Simulation summary

Task: estimate the HISS result for C on Si's site near the interface of SiO2 on the polar faces of 4H-SiC (1.4 Å into the 4H-SiC from interface 2, the C face, (000-1), of 4H-SiC against SiO2) (remark: one site in one model; shallow levels aren't counted; includes a wider rearrangement of the stack).
Answer: trap charge state in equilibrium with EF at Ev of 4H-SiC 2 e and thermodynamically stable charge state with the Fermi level at the 4H-SiC CBM 0.00 e